DFT results

[LAK on r2SCAN geometries] amorphous In-Ga-Zn-O (In:Ga:Zn = 1:1:2), O atom (neighbours Zn at 1.98 Å (which has 4 O), Zn at 2.01 Å (2 O), In at 2.19 Å (6 O), In at 2.26 Å (5 O); 2.77 Å from the defect) at an O vacancy with one H 2.1 Å away (charge 0; as H on metal; the missing O was bonded to 1 In, 1 Ga and 2 Zn; the metals nearest to the vacant site are Zn at 1.6 Å, Zn at 1.9 Å, In at 2.2 Å, Ga at 3.0 Å and Ga at 3.5 Å) (remark: a learned potential made the glass; it may ionize in a larger cell; this form is never the stable one in HSE06): s contribution to the local spin moment in the PAW sphere = 0.003 electrons, spin-up minus spin-down p occupancy of the atom's PAW sphere = 0.036 electrons
[r2SCAN on r2SCAN+rVV10 geometries] bare Cu(100), As atom (bonded to 3 H, and to Cu of the surface) of intact adsorbed AsH3, coverage 0.99 per nm²: ground-state partial charge on As from Bader analysis = 0.73 e, QTAIM charge of As in the presence of the core hole, including the hole's charge = 0.46 e, Bader electron gain ΔN of the adsorbate in response to core ionization (overestimates the transferred charge) = 0.68
[DFT-HSE06] Ga vacancy near the GaN(0001)/HfO2 interface, 0.9 Å into the GaN from interface 1, the Ga face, (0001), of GaN against HfO2, at a site bonded to 3 N + 1 O (remark: one site in one model; the defect moves or rebonds away from this site; includes a wider rearrangement of the stack; not converged with the cell's size; this method missed its lab check): +1/-2 trap level above the GaN valence band edge = 1.90 eV, E_c − E(+1/-2), GaN = 1.31 eV, (+1/-2) charge transition level above the a-HfO2 VBM = 2.96 eV, E_CBM(a-HfO2) − ε(+1/-2) = 2.59 eV
[r2SCAN ΔSCF on r2SCAN+rVV10 geometries] hydroxylated monoclinic HfO2(-111) surface (2.3 terminal OH/nm², 2.3 bridging OH/nm²), surface Hf atom (bonded to H and 6 O; 1.6 Å below the adsorbate-free surface's top heavy atom; one of 2 alike) beside the adsorbed product of the step O-H* + SiH3(NSi2H6) → O-SiH3* + disilazane, coverage 0.76 per nm² (remark: its lab check passed, but had no case like this; the product may have lower forms; less sure for a transition metal in a compound): Hf 4f7/2 BE shift from the substrate signal = -0.06 eV, ΔBE_initial(Hf 4f7/2) vs. substrate peak = -0.15 eV, ΔBE_final(Hf 4f7/2) vs. substrate peak = 0.09 eV
[rev-vdW-DF2//r2SCAN+rVV10] clean (110) face of GaSb, reaction As(CH3)3(g) → As(CH3)2* + CH3* (dissociative adsorption; As(CH3)2 goes to the Sb atom and CH3 to the Ga atom) at two bonded surface atoms (bare Ga and bare Sb), 1.58 nm² cell (remark: not checked against measurements): adsorption energy of the reactant before it reacts (negative values mean binding) = -0.87 eV, reaction energy ΔE, separated reactants → product, at the most favorable site found = -0.85 eV
[r2SCAN+rVV10] a 6-layer stack of BN in Ab Bc Ca Ab Ca Bc stacking, sites lettered from the bottom, anions in capitals (remark: not checked against measurements): atom-averaged electrostatic potential of layer 5 minus that of layer 4 (counting from the bottom) = -122.5 mV, number of electrons transferred per unit area from layer 4 to layer 5 above it = 3.24 ×10¹² cm⁻², atom-averaged electrostatic potential of layer 6 minus that of layer 5 (counting from the bottom) = -143.2 mV, number of electrons transferred per unit area from layer 5 to layer 6 above it = 3.27 ×10¹² cm⁻²
[PBEsol on rescaled RPBE geometries] cubic Co (cobalt) (Fm-3m, #225), Br diffusing interstitially, ferromagnetic, on the way Br takes a site of Co and pushes that atom out (remark: not checked against measurements; the small cell strains the interstitial, raising its energy; the small cell strains the saddle, raising its energy): 3D migration energy barrier E_m without zero-point correction = 0.88 eV, E_m for 3D diffusion (incl. RPBE ZPE) = 0.85 eV
[HSE06 ΔSCF on r2SCAN+rVV10 geometries] hydroxylated wurtzite ZnO(0001), with 5.6 bridging OH per nm², surface O atom (bonded to Zn, and to Sn of the adsorbate; accepting an H bond from O; 0.5 Å above the adsorbate-free surface's top heavy atom) beside the adsorbed product of the step O-Sn(NMe2)3* + H2O → O-Sn(NMe2)2(OH)* + HNMe2 (earlier: Sn(NMe2)4 binds at O-H and loses NMe2 as HNMe2), coverage 0.92 per nm² (remark: its lab check passed, but had no case like this; the slab has an unscreened polarization field; the slab's own field lowers the top's lines by roughly 0.2 eV against the substrate's; the product may have lower forms): BE(O 1s) relative to E_vac of the surface prior to adsorption (single-line experimental calibration) = 532.09 eV, O 1s BE shift from the substrate signal = -1.02 eV
[rev-vdW-DF2//r2SCAN+rVV10] hydroxylated α-cristobalite SiO2(101) with 4.9 single silanols per nm², etch step (*O)SiF3 + HF(g) + NH3(g) → *OH + NH3(g) + SiF4(g) (HF breaking the last Si-O back bond, with NH3 as the proton's relay; once the site has reacted with 2 HF), 1.63 nm² cell (remark: not checked against measurements; a proton is already shared or passed in the adsorbed state): total binding energy of the two co-adsorbed molecules before reaction (negative if bound) = -1.81 eV
[r2SCAN on HSE06 geometries] β-silicon nitride (P63/m, #176), pair made of a Mg-on-Si substitution and a Ti-on-Si substitution, charge -1, spin 1/2, about C1 symmetry, nucleus: Mg with 4 N at 1.93 to 2.02 Å, part of the defect, 2.02 Å from the atom with the most spin: ²⁵Mg quadrupolar coupling constant C_Q = 7.84 MHz, ∫(ρ↑ − ρ↓) dV over the atom's Voronoi cell = -0.002 electrons
[r2SCAN molecular dynamics] amorphous Al2O3 with fluorine, reconstructed, recoil ejection of AlF from the surface, kick along the outward normal to the group AlF as a whole with ligands that it shared with its neighbours, which has 3 Al-O and 1 F-Al bonds to the surface and whose Al lies 2.74 Å below the highest atom, 1.11 nm² cell at 0 K, one trajectory after a recoil of 20.1 eV, the departing fragment being the kicked atoms with any ligands that hung on them, less any that have broken away (remark: a learned potential made the glass): largest surface-ward force on the departing fragment = 6.72 eV/Å, rise of the departing fragment at the peak restoring force = 2.36 Å
[HISS] HfZrO4 (Pc), Rh on Hf's site, net spin 0 μB at charge -1 and 1 μB at charge -2 (remark: the host also self-traps holes; such values missed their lab check): free-to-bound emission linewidth at 0 K (hole capture in charge state -2) = 0.56 eV
[PBEsol on r2SCAN geometries] Cl-modified Si(100) (10.2 Cl nm⁻² added to the bare p(2×2) buckled-dimer reconstruction), one impact of a neutral 25 eV Ar atom, incident along the normal, on a line that passes 1.95 Å from Cl 1.1 Å below the top and 1.75 Å from Si 4.3 Å below the top, slab at 0 K (remark: not checked against measurements; a longer run might end differently; one trajectory, not a mean): energy of the relaxed post-impact slab and all outgoing species at rest, relative to the initial slab plus the isolated projectile = 0.78 eV
[DFT (LDA)] ZrO2 (orthorhombic, Pca21, polar) with 1.56% of the anions replaced by N and 1.56% by H, stress-free, Zr32O62NH cell, uniform polarization reversal with the polar and spacer layers swapping roles (remark: not checked against measurements): ferroelectric switching barrier = 46.9 meV per formula unit, total energy change on polarization reversal with the dopant configuration frozen = 18.6 meV per formula unit, ferroelectric polarization P_s along c, half of the total reversal 2P_s = 56.1 μC/cm²
[PBEsol at r2SCAN's lattice] 4H-silicon carbide (P63mc, #186), pair made of antisite Si on the C sublattice and antisite Si on the C sublattice, 4H polytype, charge 0, Cs symmetry: average distance between the defect Si atom and 4 neighboring Si atoms = 2.158 Å
[rev-vdW-DF2] Ta(CH3)(NH) adsorbed on N-terminated ε-TaN(10-11): N-H bond length of the adsorbed species = 1.03 Å